First-principles data

1. Nb6Ga5Ge2Si5 [Pmma]: r2SCAN meta-GGA enthalpy of formation -0.4 eV per atom
2. Sn4Ni8Zr7Sb4 [I-4m2]: r2SCAN+rVV10 enthalpy of formation -0.7 eV per atom
3. IrAgO3 [Fd-3m]: r2SCAN meta-GGA enthalpy of formation -0.6 eV per atom
4. InP [Pnnm]: r2SCAN+rVV10 enthalpy of formation -0.3 eV per atom; vs measured: InP (cubic, F-43m): formation enthalpy = -85 kJ/mol, or -0.44 eV/atom
5. FrTh2As3 [P-3m1]: r2SCAN+rVV10 enthalpy of formation -1.3 eV per atom
6. TcSn4Hg3Ag7LiTe8Se8 [P1]: r2SCAN+rVV10 enthalpy of formation -0.2 eV per atom
7. Ta18W12TlIn5 [Pmmn]: r2SCAN meta-GGA enthalpy of formation -0.1 eV per atom
8. NdTlSe2 [R-3m]: r2SCANh enthalpy of formation -1.7 eV per atom
9. Li2Mo2O7 [P-1]: r2SCAN+U+rVV10 enthalpy of formation -2.0 eV per atom
10. CdCuAgGeSe4 [I-4]: r2SCAN+rVV10 enthalpy of formation -0.4 eV per atom
11. Al31Ge2Sb15As16 [P1]: HSEsol enthalpy of formation -0.4 eV per atom
12. In7MnAg8Te12Se3I [P1]: r2SCAN+rVV10 enthalpy of formation -0.4 eV per atom